Calculated properties

Within DFT-HSE06, Y2CuAu (space group Fm-3m, no. 225) is found to have a formation energy of -0.6 eV atom⁻¹.

RbKLi2Se2 (space group P4mm, no. 99) (+3% equibiaxial strain in (110)) was studied in r2SCAN+D3(BJ), where its lowest zone-center optical phonon frequency (negative if imaginary) equals 70.99 cm-1, its one-third of the trace of the high-frequency dielectric tensor equals 3.720 and its directionally averaged long-wavelength refractive index equals 1.929.